Calculated properties

Task: estimate the r²SCAN+rVV10 result for an antiparallel bilayer of PtSe2 sliding from AbC AcB to AbC BaC stacking (at +4% biaxial strain, sites lettered from the bottom, anions in capitals) (remark: not checked against measurements).
Answer: interlayer shear strength 560 MPa, 2D elastic coefficient C11 for an individual layer 71.5 N/m and 2D elastic coefficient C12 for an individual layer 12.3 N/m

Task: estimate the transition-state theory on rev-vdW-DF2//r²SCAN+rVV10 result for methoxo(methyl)bis(methylcyclopentadienyl)hafnium adsorbed on bare W(110) (1.13 nm² cell, gas at 10 Pa) (remark: this method missed its lab check on desorption; crowded by its periodic images; the adsorbed molecule has a nearly broken bond).
Answer: log10 of the equilibrium fractional coverage of the molecular (non-dissociated) precursor state at 250 °C, ignoring its reactions 0.0

Q: What does DD-RSH-CAM give for Cd replacing Ga (Cd_Ga) in GaInZnO₄ in R3m (remark: a lower state may be missing; this method missed its lab check on levels)?
A: The zero-phonon energy for electron capture at a centre of charge 0 is 2.47 eV, the reorganisation energy λ for electron capture by a centre of charge 0 is 1.15 eV, the mean phonon energy of the q → q − 1 electron-capture transition with q = 0 is 45 meV, the lower bound on the HR factor for electron capture at charge 0 is 25.5, the classical energy barrier to non-radiative electron capture by the defect in charge state 0 is 0.38 eV and the PL peak position for radiative electron capture by the 0 charge state is 1.32 eV.

Task: estimate the r²SCAN ΔSCF on r²SCAN+rVV10 geometries result for an N atom (in CHNO; bonded to H and C, and to Si of the surface) of reacted HNCO (turned into CH2NO2 (with OH from the slab, on Si)) on α-cristobalite SiO2(101) with 4.9 single silanols per nm² (coverage 0.61 per nm²) (remark: its lab check passed, but had no case like this; other products may be lower).
Answer: N 1s core-electron binding energy (CEBE) from the adsorbate-free substrate's vacuum level on a scale anchored to one measured line 405.31 eV

Q: What does RPBE//r²SCAN+rVV10 give for the reaction TiCl2* + 2 F* → Ti vacancy + TiF2Cl2(g) at a top Ti atom (originally bonded to 4 O and 2 F) on fluorinated anatase TiO2(101), with 10.3 F per nm² (1.16 nm² cell) (remark: not checked against measurements; a state may be metastable)?
A: The E_des of the etch product is 0.80 eV.

Task: estimate the ωB97X-D3(BJ) result for gaseous C2F5Br⁻ (doublet, anion of: bromopentafluoroethane).
Answer: maximum Hirshfeld spin population on a single F atom 0.06, minimum Hirshfeld atomic spin population ρ_s(C) 0.05, maximum Hirshfeld spin population on a single C atom 0.51 and Hirshfeld ρ_s(Br) 0.30

Task: estimate the r²SCAN+rVV10 result for Cl₂ on Si(100)(2×1) with a single OH and a single H on each dimer, the OH groups aligned on one side of the row (coverage 0.85 per nm², intact) (remark: not checked against measurements; at best metastable, as a reacted form is lower in r2SCAN+rVV10).
Answer: adsorption energy (negative if bound) -0.39 eV

Q: What does ωB97X-D3(BJ) give for the product complex of the gas-phase silylation Cu(P(CH3)3)Cp + SiH4 → Cu(P(CH3)3)(SiH3) + CpH (singlet)?
A: The H–C separation for the bond created by the reaction is 1.10 angstrom and the Mayer bond order (MBO) of the H–C bond created during the reaction is 0.93.

Task: estimate the r²SCAN-D4/SMD//B3LYP-D4 result for the aqueous cleavage of the Si-Ge bond of Si(SiH3)2(OH)-GeH3 (a cluster model of SiGe) by HF2⁻ (3 further explicit waters, etchant at 1 mol/L, associative path) (remark: this method missed its lab check; the change with temperature is unreliable; rough, as its top isn't a saddle; ωB97M-V's barriers for Ge and SiGe are far above those from measured etch rates).
Answer: common logarithm of the transition-state theory (TST) rate per bond per second in 1 molar etchant at 80 °C 2.8

Task: estimate the r²SCAN + T-matrix and Boltzmann transport result for Br replacing C (Br_C) in 4H-SiC (4H polytype, hexagonal (h) C site, charge +3, no free-carrier scattering, 1e20 defects/cm³) (remark: this method missed its lab check on dopants that give free carriers; the defect's scattering is probably a little low).
Answer: phonon thermal conductivity normal to the c-axis at 300 K 173 W/m·K and κ_L ∥ c at 300 K 153 W/m·K

Q: What does HSE06 on r²SCAN geometries give for an O atom (bonded to 2 In and 1 Ga; 3.51 Å from the defect) at interstitial H (charge -1; as a hydroxyl; nearest metals Zn at 2.4 Å, Ga at 2.5 Å, Zn at 2.6 Å, In at 2.8 Å and In at 3.0 Å) in amorphous In-Ga-Zn oxide (In:Ga:Zn = 5:1:6) (remark: such values missed their lab check; a learned potential made the glass; it may ionize in a larger cell; metals trap two of the electrons, and in HSE06 such forms are almost never as stable as charge +1)?
A: The oxygen-17 quadrupolar coupling C_Q is 4.99 MHz.

Task: estimate the ωB97M-V//ωB97X-D3(BJ) result for gaseous TeO(OH) (name: hydroxooxotellurium).
Answer: E(cation//cation) − E(cation//neutral) -0.14 eV and ΔE_relax (anion, neutral geometry → anion geometry) -0.24 eV